Simulation summary

At the r2SCAN+rVV10 level, EtSH adsorbed on α-quartz SiO2(10-10) with 7.6 vicinal silanols per nm² (molecular adsorption, coverage 0.76 nm⁻²) shows a min. d(H···S), H-bond with surface O-H as the donor of 2.13 Å.

According to r2SCAN+rVV10, Ta(NtBu)(NEt2)3 adsorbed on Ge(100)-(2×1), with one OH and one H on each dimer, and every OH on the same side of the row (coverage 0.39 per nm², intact) (remark: at best metastable, as a reacted form is lower in r2SCAN+rVV10) has a min. d(H···N), H-bond with surface O-H as the donor of 1.80 Å, a largest Δr(Ta–N) upon adsorption of 0.027 Å and a largest Δr(C–N) upon adsorption of 0.012 Å.